crystal & space group & case & method & remark & result & experimental value \\
\hline
rhombohedral Al4P3As & R3m, No. 160 & (11-20)-oriented surface, 5.9 Å film & HSE06 & - & CBM depth below vacuum 4.94 eV & - \\
monoclinic Ga4AlSb2As3 & Cm, No. 8 & - & optB88-vdW & - & formation energy from the elements -0.29 eV/atom & - \\
rutile vanadium dioxide & P42/mnm, No. 136 & neutral vacant O site, 24-atom cell & PBEsol & - & mean radial shift ⟨Δr⟩ of the defect's first neighbours (negative if inward) 0.329 Å; maximum change in position of a host atom 0.388 Å & - \\
hexagonal HfZr2NbN4 & P-6m2, No. 187 & (11-20)-oriented surface, 6.2 Å film & PBEsol & - & average nearest-neighbor distance ⟨d_NN⟩ 2.108 Å; slab thickness between the outermost nuclei 4.604 Å; separation of the closest pair of atoms 1.999 Å & - \\
rhombohedral Sc3Ga2N5 & R-3m, No. 166 & - & r2SCAN & - & formation energy from the elements -1.36 eV/atom & - \\
shcherbinaite (vanadium(V) oxide) & - & - & HSEsol & - & calculated bandgap energy 3.22 eV & band gap = 2.1 eV \\
trigonal LuYO3 & P3m1, No. 156 & - & PBEsol & - & average volume per atom 12.7 Å3/atom & - \\
tetragonal copper iodide & - & nanosheet, 2 layers & GLLB-SC & - & calculated bandgap energy 3.69 eV & bulk CuI (zincblende, F-43m): band gap = 3.1 eV \\
trigonal TiSnS2Te2 & P3m1, No. 156 & neutral vacant Te site (next to 3 Sn), 24-atom cell & PBE+D3(BJ) & doubtful & N(E) within ~0.4 eV of E_F 0.473 states/eV per atom & - \\
Rh (rhodium metal) & - & (111)-oriented surface, 4.4 Å film & PBE & - & E_surf 2.01 J/m2 & - \\
scheelite-type strontium molybdate & - & (001)-oriented surface, 12.2 Å film & LDA & - & ionization potential 7.17 eV & - \\
Pd (palladium) & - & - & PBE & - & a 3.939 Å; theoretical density 11.57 g/cm^3; average nearest-neighbor distance ⟨d_NN⟩ 2.785 Å; separation of the closest pair of atoms 2.785 Å & a = 3.891 Å (fcc), density = 11.995 g/cm³ (293 K, X-ray) \\